Computed values

Task: estimate the r2SCAN result for rhombohedral Au₄PdBa₈ (#166).
Answer: 450 nm reflectance 41 %, 550 nm reflectance 58 %, 633 nm reflectance 59 % and 650 nm reflectance 59 %

Q: What does r2SCAN give for orthorhombic Al₁₄GaZn (#38)?
A: The compression modulus is 89 GPa.

Q: What does r2SCAN give for rhombohedral Al₆AuY₂Si₄ (#166)?
A: The imaginary part of the interband dielectric function at 0.5 eV is 16, the imaginary part of the interband dielectric function at 0.75 eV is 20, the imaginary part of the interband dielectric function at 1 eV is 16, the imaginary part of the interband dielectric function at 1.25 eV is 13, the imaginary part of the interband dielectric function at 1.5 eV is 17 and the imaginary part of the interband dielectric function at 2 eV is 20.

Task: estimate the r2SCAN result for triclinic Bi₄Sr₃BaO₁₂ (#1).
Answer: ⟨V_Bader⟩(Ba) 23.3 Å3, ⟨V_Bader⟩(Sr) 17.2 Å3, ⟨V_Bader⟩(Bi) 14.9 Å3 and ⟨V_Bader⟩(O) 15.1 Å3

Task: estimate the r2SCAN result for Sr2CaZn9 (R-3m).
Answer: ħω_p 4.82 eV, RMS Fermi velocity 6.87 ×10⁵ m/s, bulk resistivity × electron mean free path 15.6 ×10⁻¹⁶ Ω m², minimum unscreened plasma frequency 4.44 eV, max. plasma freq. 5.00 eV and ρ × λ (best axis) 14.7 ×10⁻¹⁶ Ω m²

Q: What does r2SCAN give for monoclinic Mg₂Sc (#12)?
A: The 3d orbital population per Sc atom (occupied states) is 2.1 and the band center ε_3d − EF of occupied Sc states is -0.94 eV.

Q: What does r2SCAN give for tetragonal InRh₂Sc (#123)?
A: The imaginary part of the interband dielectric function at 0.5 eV is 17, the imaginary part of the interband dielectric function at 0.75 eV is 45, the imaginary part of the interband dielectric function at 1 eV is 59, the imaginary part of the interband dielectric function at 1.25 eV is 36, the imaginary part of the interband dielectric function at 1.5 eV is 26 and the imaginary part of the interband dielectric function at 2 eV is 20.

Task: estimate the r²SCAN shifted to the HSE06 gap result for rhombohedral RhSmSr₃O₆ (#167).
Answer: refractive index n (λ → ∞) 2.05, high-frequency dielectric constant 4.19, n(589 nm) 2.10, birefringence in the long-wavelength limit 0.117, birefringence (λ = 589 nm) 0.130 and Abbe number 29

Task: estimate the r²SCAN+U result for triclinic Na₂ZnU₂(C₂O₄)₆·4H₂O (#2).
Answer: elastic stiffness constant C11 110 GPa, elastic stiffness constant C12 17.6 GPa, elastic stiffness constant C13 22.5 GPa, elastic stiffness constant C22 90.0 GPa, elastic stiffness constant C23 26.4 GPa and elastic stiffness constant C33 69.7 GPa

Task: estimate the r2SCAN result for LaIn (Cmcm).
Answer: 450 nm reflectance 45 %, 550 nm reflectance 53 %, 633 nm reflectance 52 % and 650 nm reflectance 51 %

Q: What does r2SCAN give for WMoMn2P4 (P-6m2)?
A: The volume-normalised absorption cross-section of a small spherical particle in water over 400–700 nm is 12 μm²/μm³ and the volume-normalised absorption cross-section of a small spherical particle in water over 700–1350 nm is 5.2 μm²/μm³.

Q: What does r2SCAN give for LiSbO3 (Pnna)?
A: The Pugh's ductility index (B/G) is 1.64, the vl is 6.23 km s⁻¹, the transverse wave speed cT is 3.62 km s⁻¹, the mean acoustic wave velocity is 4.01 km s⁻¹, the θD is 540 K and the minimum lattice contribution to the thermal conductivity is 1.5 W m-1 K-1.

Task: estimate the HSE06 result for triclinic K₄U₅O₂₁Te₂ (#2).
Answer: calculated minimum direct band gap 3.80 eV, calculated electronic band gap Eg with SOC included 3.34 eV and calculated smallest same-k valence-to-conduction gap with SOC 3.44 eV

Q: What does r²SCAN+rVV10 give for triclinic C₂₈H₂₄N₂S₂ (#2)?
A: The average electron effective mass is 4.30 m0.

Task: estimate the r2SCAN result for tetragonal K₂TeO₂F₄ (#87).
Answer: elastic stiffness constant C11 28.8 GPa, elastic stiffness constant C12 11.7 GPa, elastic stiffness constant C13 12.5 GPa, elastic stiffness constant C33 35.1 GPa, elastic stiffness constant C44 7.6 GPa and elastic stiffness constant C66 7.7 GPa

Task: estimate the r²SCAN+U result for trigonal VCoAsO₆ (#163).
Answer: net magnetic moment μ 0.0 μB per atom

Task: estimate the r2SCAN result for hexagonal PtTi₆Sb₂ (#189).
Answer: imaginary part of the interband dielectric function at 3 eV 19 and imaginary part of the interband dielectric function at 5 eV 9.6

Q: What does r²SCAN+rVV10 give for orthorhombic NbTl₂CsO₄ (#31)?
A: The ⟨V_Bader⟩(Cs) is 37.3 Å3, the ⟨V_Bader⟩(Tl) is 31.0 Å3, the ⟨V_Bader⟩(Nb) is 11.9 Å3 and the ⟨V_Bader⟩(O) is 18.6 Å3.

Q: What does r2SCAN give for hexagonal Bi₂MoTi₆ (#189)?
A: The mean Bader charge on titanium atoms is 0.96 e, the mean Bader charge on molybdenum atoms is -2.47 e and the mean Bader charge on bismuth atoms is -1.63 e.

Task: estimate the r2SCAN result for orthorhombic Cu₄Pd₃Ti₄ (#71).
Answer: mean Bader charge on titanium atoms 1.35 e, mean Bader charge on palladium atoms -1.12 e and mean Bader charge on copper atoms -0.51 e

Q: What does r2SCAN give for orthorhombic Pt₈Y₂B (#38)?
A: The mean Bader charge on yttrium atoms is 1.94 e, the mean Bader charge on platinum atoms is -0.55 e and the mean Bader charge on boron atoms is 0.50 e.

Q: What does r2SCAN give for triclinic NaB₄O₈H₅F₂ (#2)?
A: The formation energy relative to the convex hull is 0.0 meV per atom, the E_coh per atom is 5.21 eV per atom and the mass density is 1.97 g/cm³.

Q: What does r2SCAN give for tetragonal GaIn₄CoY (#123)?
A: The mean Bader charge on yttrium atoms is 1.48 e, the mean Bader charge on cobalt atoms is -0.51 e, the mean Bader charge on indium atoms is -0.07 e and the mean Bader charge on gallium atoms is -0.67 e.

Q: What does r²SCAN+rVV10 shifted to the HSE06 gap give for orthorhombic C₅H₉NO₂ (#19)?
A: The optical absorption edge at 1 μm⁻¹ (direct transitions only) is 6.90 eV, the calculated absorption edge offset above Eg is 0.08 eV, the optical absorption edge at 10 μm⁻¹ (direct transitions only) is 7.67 eV, the direct absorption coefficient at 589 nm is 0.00 per μm and the ideal solar cell efficiency for a 0.5 μm thick absorber with direct absorption only is 0.0 %.